Computed values

[DFT-PBE] TbSm2Mn2Ge3 (Cmcm): E_form = -0.60 eV per atom
[DFT-PBE] Mg3STe2 (I-4m2): wavenumber of the lowest-lying optical phonon at the Brillouin zone centre (negative if imaginary) = 49.79 cm-1
[MACE-MPA-0+D3(BJ) (machine-learned potential)] Ca₂ZrSnO₆ (R3m, no. 160) (remark: without LO-TO splitting): maximum zone-center phonon frequency (no LO-TO splitting) = 806 cm-1
[MACE-MPA-0 (machine-learned potential)] CsAu₃Se₂ (P3̄m1, no. 164): Voigt–Reuss–Hill shear modulus = 3.05 GPa, Hill-averaged Young's modulus = 8.02 GPa, elastic stiffness constant C11 = 15.44 GPa, elastic stiffness constant C12 = 8.30 GPa, elastic stiffness constant C13 = 5.76 GPa, elastic stiffness constant C33 = 5.86 GPa
[PBE+D3(BJ)] WO₂ (P6₃/mmc, no. 194): wavenumber of the lowest-lying optical phonon at the Brillouin zone centre (negative if imaginary) = 21.39 cm-1
[SevenNet-0 (machine-learned potential)] Ba3Zr2O7 (I4/mmm): E_form = -3.17 eV per atom
[DFT (LDA)] alpha-CaF₂: hole effective mass (harmonic mean over directions) = 1.793 m_e
[DFT-r2SCAN] breithauptite (NiSb) (P6₃/mmc, no. 194): density of states within about 0.2 eV of the Fermi energy = 0.452 states/eV per atom, average electron speed at the Fermi level = 6.589 10⁵ m/s
[MACE-MPA-0 (machine-learned potential)] ErCoGa₅ (P4/mmm, no. 123): E_form = -0.47 eV per atom
[rSCAN] In₆GeS (P6̄m2, no. 187), at 2 GPa: calculated bandgap = 0.00 eV
[MACE-MPA-0 (machine-learned potential)] ordered Ba₀.₅Sr₀.₅TiO₃ (Cm, no. 8): mean atomic volume = 12.9 Å^3/atom
[AM05] Ag₃AsO₃ (R3c, no. 161), -2% equibiaxial strain in (0001): calculated bandgap = 1.85 eV